## amorphous In-Zn oxide (In:Zn = 1:2), O atom (bonded to 3 Zn; 3.24 Å from the defect) at an O vacancy holding two H (charge +2; as one H on metal and a hydroxyl; the missing O was bonded to 2 In and 2 Zn; nearest metals Zn at 2.0 Å, In at 2.1 Å, In at 2.6 Å, Zn at 3.0 Å and Zn at 3.0 Å)
r²SCAN results
remark: such values missed their lab check; a learned potential made the glass
nuclear quadrupole coupling constant C_Q of ¹⁷O: 4.60 MHz
quadrupolar asymmetry parameter ηQ: 0.35

## InGaZnO4 (amorphous, low density, 4.75 g/cm³), O atom (bonded to 3 In at 2.01 to 2.11 Å), non-defective cell, melt-quench realization 6
r2SCAN with semicore states results
remark: such values missed their lab check; a learned potential made the glass
nuclear quadrupole coupling constant C_Q of ¹⁷O: 4.93 MHz

## amorphous indium gallium zinc oxide with an atomic ratio of In:Ga:Zn = 1:3:6, O atom (bonded to 2 Ga and 1 Zn; 3.78 Å from the defect) at an O vacancy holding two H (charge +2; as one H on metal and a hydroxyl; the missing O was bonded to 1 Ga and 3 Zn; nearest metals Ga at 1.7 Å, Zn at 2.0 Å, Zn at 2.1 Å, Zn at 2.4 Å and Ga at 3.3 Å)
LAK on r2SCAN geometries results
remark: such values missed their lab check; a learned potential made the glass; includes a lasting rearrangement of the glass; the sign means little, as η is near 1
nuclear quadrupole coupling constant C_Q of ¹⁷O: -4.39 MHz

## amorphous indium gallium zinc oxide with an atomic ratio of In:Ga:Zn = 1:2:1, O atom (bonded to 3 Ga; 2.66 Å from the defect) at an O vacancy (charge 0; the missing O was bonded to 3 Ga; nearest metals Ga at 1.5 Å, Ga at 1.7 Å, Ga at 2.6 Å, Ga at 3.4 Å and Zn at 3.4 Å)
r²SCAN results
remark: such values missed their lab check; a learned potential made the glass
nuclear quadrupole coupling constant C_Q of ¹⁷O: 6.29 MHz
quadrupolar asymmetry parameter ηQ: 0.48

## amorphous In-Zn oxide (In:Zn = 5:1), O atom (bonded to 3 In and 1 Zn; 3.51 Å from the defect) at interstitial H (charge -1; as a hydroxyl; nearest metals In at 2.7 Å, In at 2.8 Å, In at 2.8 Å, In at 2.8 Å and In at 2.9 Å)
LAK on r2SCAN geometries results
remark: such values missed their lab check; a learned potential made the glass; metals trap two of the electrons, and in HSE06 such forms are almost never as stable as charge +1; includes a lasting rearrangement of the glass
nuclear quadrupole coupling constant C_Q of ¹⁷O: 1.98 MHz

## amorphous indium gallium zinc oxide with an atomic ratio of In:Ga:Zn = 2:1:1, O atom (bonded to 3 In and 1 Zn; 3.15 Å from the defect) at an O vacancy holding one H (charge -1; as H on metal; the missing O was bonded to 3 In and 1 Zn; nearest metals In at 2.0 Å, In at 2.1 Å, Zn at 2.3 Å, In at 2.5 Å and Zn at 3.3 Å)
HSE06 on r2SCAN geometries results
remark: such values missed their lab check; a learned potential made the glass; it may ionize in a larger cell; metals trap two of the electrons, and in HSE06 such forms are almost never as stable as charge +1; includes a lasting rearrangement of the glass
nuclear quadrupole coupling constant C_Q of ¹⁷O: 2.70 MHz

## amorphous indium gallium zinc oxide with an atomic ratio of In:Ga:Zn = 2:2:1, O atom (bonded to 3 In; 2.03 Å from the defect) at interstitial H (charge +1; as a hydroxyl; nearest metals Zn at 2.4 Å, Zn at 2.6 Å, In at 2.7 Å, In at 2.7 Å and In at 2.8 Å)
LAK on r2SCAN geometries results
remark: such values missed their lab check; a learned potential made the glass
nuclear quadrupole coupling constant C_Q of ¹⁷O: 2.81 MHz

## a-In-Zn-O (cation ratio In:Zn = 1:3), O atom (bonded to 1 In and 3 Zn; 3.26 Å from the defect) at an O vacancy holding one H (charge +1; as H on metal; the missing O was bonded to 2 In and 2 Zn; nearest metals Zn at 1.8 Å, Zn at 2.3 Å, In at 2.5 Å, In at 2.6 Å and Zn at 2.8 Å)
LAK on r2SCAN geometries results
remark: such values missed their lab check; a learned potential made the glass
nuclear quadrupole coupling constant C_Q of ¹⁷O: -2.26 MHz

## amorphous In-Ga-Zn oxide (In:Ga:Zn = 3:2:1), O atom (bonded to 2 In, 1 Ga and 1 Zn at 1.97 to 2.20 Å), defect-free, quenched sample 2
HSE06 on r2SCAN geometries results
remark: such values missed their lab check; a learned potential made the glass; the sign means little, as η is near 1
nuclear quadrupole coupling constant C_Q of ¹⁷O: 1.82 MHz

## amorphous In-Ga-Zn oxide (In:Ga:Zn = 2:1:2), O atom (bonded to 2 In and 2 Zn; 2.64 Å from the defect) at an O vacancy (charge +2; the missing O was bonded to 3 In; nearest metals In at 2.2 Å, In at 2.9 Å, In at 3.0 Å, Zn at 3.1 Å and Ga at 3.6 Å)
HSE06 on r2SCAN geometries results
remark: such values missed their lab check; a learned potential made the glass
nuclear quadrupole coupling constant C_Q of ¹⁷O: 3.13 MHz

## amorphous indium gallium zinc oxide with an atomic ratio of In:Ga:Zn = 3:1:2, O atom (bonded to 4 In; 2.76 Å from the defect) at an O vacancy holding one H (charge +1; as H on metal; the missing O was bonded to 2 In, 1 Ga and 1 Zn; nearest metals Zn at 2.0 Å, In at 2.1 Å, Ga at 2.3 Å, In at 2.5 Å and Zn at 3.2 Å)
r²SCAN results
remark: such values missed their lab check; a learned potential made the glass
nuclear quadrupole coupling constant C_Q of ¹⁷O: 3.93 MHz
quadrupolar asymmetry parameter ηQ: 0.47

## amorphous In-Ga-Zn oxide (In:Ga:Zn = 1:1:2), O atom (bonded to 4 Zn; 2.63 Å from the defect) at an O vacancy holding one H (charge -1; as H on metal; the missing O was bonded to 1 In, 1 Ga and 2 Zn; nearest metals Zn at 2.0 Å, Ga at 2.0 Å, In at 2.1 Å, Zn at 2.3 Å and Zn at 3.4 Å)
HSE06 on r2SCAN geometries results
remark: such values missed their lab check; a learned potential made the glass; it may ionize in a larger cell; metals trap two of the electrons, and in HSE06 such forms are almost never as stable as charge +1
nuclear quadrupole coupling constant C_Q of ¹⁷O: 3.72 MHz